bare α-Al₂O₃ (0001) substrate, surface Al atom (bonded to 3 O, and to O of the adsorbate; 0.4 Å above the adsorbate-free surface's top heavy atom) beside reacted HCOOH (split into CHO2 (on Al) and H (on O)), coverage 0.73 per nm² by r²SCAN+rVV10 (remark: other products may be lower) → minimum bond distance r_min(Al–O) 1.73 angstrom, largest bonded Al–O distance 1.75 angstrom, interatomic distance of the Al-O bond (substrate to adsorbate) 1.80 angstrom